Simulation summary

We ran HSE06 on a substitutional Se dopant in cubic diamond (C) (total magnetic moment 1 μB for q = +1 and 0 μB for q = 0) (remark: such barriers missed their lab check, and real ones can be far lower) and found that its Marcus electron-capture barrier, q = +1 is 0.65 eV.
When a Hf-on-Mg substitution in magnesium oxide (MgO) (total magnetic moment 0 μB for q = +2 and 1 μB for q = +1) is calculated with DD-r2SCAN (remark: the carrier changes its orbital on the way; such barriers missed their lab check, and real ones can be far lower), the Marcus electron-capture barrier, q = +2 is 0.07 eV.
When a Na-on-Ga substitution in gallium arsenide (GaAs) (total magnetic moment 1 μB for q = -1 and 0 μB for q = -2) is calculated with DD-r2SCAN (remark: other motions may carry the capture; from an extrapolated curve; such barriers missed their lab check, and real ones can be far lower), the Marcus electron-capture barrier, q = -1 is 0.42 eV.
When Sb on Zn's site in ZnTe [F-43m] (net spin 1 μB at charge 0 and 0 μB at charge -1) is calculated with HISS (remark: one vibration describes it poorly; other motions may carry the capture; such barriers missed their lab check, and real ones can be far lower), the Marcus electron-capture barrier, q = 0 is 0.01 eV and the non-radiative hole-capture barrier by Marcus theory, starting from charge state -1 is 0.54 eV.
We ran HISS on Be on Ga's site next to a vacancy of Ga in wurtzite GaN [P63mc] (net spin 3 μB at charge -1 and 2 μB at charge -2, in a metastable form at charge -2) (remark: the spin is unsure; such barriers missed their lab check, and real ones can be far lower) and found that its Marcus electron-capture barrier, q = -1 is 0.48 eV and its non-radiative hole-capture barrier by Marcus theory, starting from charge state -2 is 0.77 eV.
When an Ag-on-Sn substitution in rutile SnO2 (total magnetic moment 2 μB for q = -1 and 1 μB for q = -2) is calculated with r²SCAN (remark: one charge would lose its carrier to a band; from an extrapolated curve; such barriers missed their lab check, and real ones can be far lower), the Marcus electron-capture barrier, q = -1 is 0.48 eV and the non-radiative hole-capture barrier by Marcus theory, starting from charge state -2 is 0.69 eV.
We ran HSE06 on a Mg-on-In substitution in c-In2O3 (In site surrounded by 6 O atoms averaging 2.19 Å away, m_tot(q = 0) = 1 μB, m_tot(q = -1) = 0 μB, q = -1 not in its ground-state configuration) (remark: the same atoms are lower as another defect; from an extrapolated curve; such barriers missed their lab check, and real ones can be far lower) and found that its Marcus electron-capture barrier, q = 0 is 0.10 eV.
When a N-on-O substitution in ordered Hf0.5Zr0.5O2 [Pc] (O position, neighbour shell 2 Hf + 2 Zr averaging 2.19 Å, spin moment 1 μB at q = +4, 0 μB at q = +3) is calculated with r²SCAN (remark: it has rearranged away from the named sites; one charge is never the lowest (negative U); the host also self-traps holes; from an extrapolated curve; such barriers missed their lab check, and real ones can be far lower), the non-radiative hole-capture barrier by Marcus theory, starting from charge state +3 is 0.15 eV.
We ran HSE06 on B in an interstitial position in alpha-quartz SiO2 (μ_tot(q = 0) = 1 μB, μ_tot(q = -1) = 0 μB, q = 0 in a metastable atomic configuration) (remark: one charge is never the lowest (negative U); other motions may carry the capture; one vibration describes it poorly; such barriers missed their lab check, and real ones can be far lower) and found that its Marcus electron-capture barrier, q = 0 is 0.44 eV.
When a Cr-on-Cd substitution in cadmium telluride (CdTe) (total magnetic moment 3 μB for q = +1 and 4 μB for q = 0) is calculated with r²SCAN (remark: such barriers missed their lab check, and real ones can be far lower), the Marcus electron-capture barrier, q = +1 is 0.98 eV and the non-radiative hole-capture barrier by Marcus theory, starting from charge state 0 is 0.00 eV.
We ran HSE06 on a Ga vacancy in gallium phosphide (GaP) (total magnetic moment 1 μB for q = -2 and 0 μB for q = -3) (remark: such barriers missed their lab check, and real ones can be far lower) and found that its Marcus electron-capture barrier, q = -2 is 0.77 eV and its non-radiative hole-capture barrier by Marcus theory, starting from charge state -3 is 0.74 eV.
We ran HISS on Pd on In's site in zinc-blende InP [F-43m] (net spin 2 μB at charge -1 and 1 μB at charge -2) (remark: the spin is unsure; such barriers missed their lab check, and real ones can be far lower) and found that its Marcus electron-capture barrier, q = -1 is 0.03 eV and its non-radiative hole-capture barrier by Marcus theory, starting from charge state -2 is 2.17 eV.
When a Cu-on-Zr substitution in monoclinic ZrO2 [P21/c] (total magnetic moment 1 μB for q = 0 and 0 μB for q = -1) is calculated with HISS (remark: the spin is unsure; a lower electronic state was found; the host also self-traps holes; such barriers missed their lab check, and real ones can be far lower), the non-radiative hole-capture barrier by Marcus theory, starting from charge state -1 is 0.00 eV.
We ran HISS on a vacancy of Si next to interstitial H in 4H-SiC [P63mc] (on the hexagonal site of Si, net spin 2 μB at charge -1 and 1 μB at charge -2, in a metastable form at charge -2) (remark: the spin is unsure; the carrier changes its orbital on the way; such barriers missed their lab check, and real ones can be far lower) and found that its Marcus electron-capture barrier, q = -1 is 0.24 eV.
When a K-on-Ga substitution in monoclinic Ga2O3 (6-fold O-coordinated Ga site, mean distance 2.00 Å, total magnetic moment 1 μB for q = +1 and 0 μB for q = 0) is calculated with HSE06 (remark: the same atoms are lower as another defect; the carrier changes its orbital on the way; the host also self-traps holes; such barriers missed their lab check, and real ones can be far lower), the non-radiative hole-capture barrier by Marcus theory, starting from charge state 0 is 0.00 eV.
We ran r²SCAN on a Zn vacancy neighboring a Ga antisite on the Zn site in indium gallium zinc oxide (InGaZnO4) [P2/m] (cation-ordered cell, M = 1 μB at charge 0, M = 0 μB at charge -1) (remark: one charge is never the lowest (negative U); from an extrapolated curve; such barriers missed their lab check, and real ones can be far lower) and found that its Marcus electron-capture barrier, q = 0 is 1.08 eV, its ΔEb for hole capture, q = -1 (classical, from potential energy curves along the configuration coordinate) is 0.04 eV and its non-radiative hole-capture barrier by Marcus theory, starting from charge state -1 is 0.04 eV.